At the G₀W₀@r2SCAN (with r2SCAN's spin-orbit coupling added) level, Be3Te8SeO16F12 [Pm] shows a computed least direct gap by G0W0 with spin-orbit coupling of 6.12 eV and a computed excess of the least direct gap over the band gap by G0W0 with spin-orbit coupling of 0.08 eV.
According to G₀W₀@r2SCAN, MgAl2SiN4 [Pmn2_1, #31] has a computed least direct gap by G0W0 with spin-orbit coupling of 6.58 eV and a computed excess of the least direct gap over the band gap by G0W0 with spin-orbit coupling of 0.16 eV.
According to G₀W₀@r2SCAN (with r2SCAN's spin-orbit coupling added), Hg3Cd4Te6I2 [P3m1] has a computed least direct gap by G0W0 with spin-orbit coupling of 1.45 eV and a computed excess of the least direct gap over the band gap by G0W0 with spin-orbit coupling of 0.00 eV.
At the G₀W₀@r2SCAN (with r2SCAN's spin-orbit coupling added) level, ordered BeAl2Ge0.5Si0.5N4 [P1, #1] shows a computed least direct gap by G0W0 with spin-orbit coupling of 6.53 eV and a computed excess of the least direct gap over the band gap by G0W0 with spin-orbit coupling of 0.00 eV.
According to G₀W₀@r2SCAN (with r2SCAN's spin-orbit coupling added), InSe [I4/m, #87] has a computed least direct gap by G0W0 with spin-orbit coupling of 2.33 eV and a computed excess of the least direct gap over the band gap by G0W0 with spin-orbit coupling of 0.04 eV.
According to G₀W₀@r2SCAN (with r2SCAN's spin-orbit coupling added), RbCaSb [P4/nmm, #129] has a computed least direct gap by G0W0 with spin-orbit coupling of 2.70 eV and a computed excess of the least direct gap over the band gap by G0W0 with spin-orbit coupling of 0.05 eV.
According to G₀W₀@r2SCAN, S6O18 [P-1] has a computed least direct gap by G0W0 with spin-orbit coupling of 9.60 eV and a computed excess of the least direct gap over the band gap by G0W0 with spin-orbit coupling of 0.02 eV.
At the G₀W₀@r2SCAN (with r2SCAN's spin-orbit coupling added) level, Bi2Zr2O7 [Fd-3m, #227] shows a computed least direct gap by G0W0 with spin-orbit coupling of 3.69 eV and a computed excess of the least direct gap over the band gap by G0W0 with spin-orbit coupling of 0.04 eV.